DFT results

Formula; Space group; Case; Functional; Result
PtCs₄O₄; No. 12; ε_biax = +3% in the (001) plane; OFR2; calculated energy gap 0.00 eV
AlPd₃Au₃Pt; No. 15; -; EAM (force field); lowest optical-branch frequency at the BZ center (negative for an imaginary mode) 53.30 cm^-1
PdTl₂S₂; No. 36; -; PBE0; calculated lowest direct bandgap 1.486 eV
AsAlNSb; No. 156; -; RPA@r2SCAN; formation enthalpy 0.39 eV per atom